DFT results

transition-state theory on r²SCAN+rVV10 run on clean (0001) facet of Ru, reaction Hf(NMe2)4 → Hf(NMe2)3* + NMe2* (Hf(NMe2)4 = tetrakis(dimethylamido)hafnium) at a full inhibitor layer of trimethoxy(propyl)silane (bound by Si(nPr)(OMe)3 → SiC6H15O3* + ½ H2; 1.9 per nm²), 1.57 nm² cell, gas at 10 Pa (remark: not checked against measurements; from a constrained structure, not a true saddle; with estimated vibrations) finished: log10 of the frequency factor for reaction of the adsorbed molecule in s⁻¹ at 250 °C = 8.6, log10 of the surface reaction rate constant relative to the adsorbed state, k in s⁻¹, T = 250 °C = -15.7